DFT results

According to PBEsol, SrMg2F6 (space group P-31m) (remark: doubtful) has a hole conductivity effective mass (directional harmonic mean) of 5.601 m_0.

According to LDA, ordered Ag2HgSiTe2.5Se1.5 (space group P1) has a hole conductivity effective mass (directional harmonic mean) of 0.549 m_0.

At the rev-vdW-DF2 level, MoSeTe (space group R3m) shows a hole conductivity effective mass (directional harmonic mean) of 1.147 m_0, a Hill-averaged shear modulus GH of 30.67 GPa, a VRH Young's modulus of 74.65 GPa, a second-order elastic constant C11 of 149.1 GPa and a second-order elastic constant C12 of 36.54 GPa.

According to PBEsol, KRbLaSbSe4 (space group P2/m) (remark: doubtful) has a hole conductivity effective mass (directional harmonic mean) of 0.722 m_0.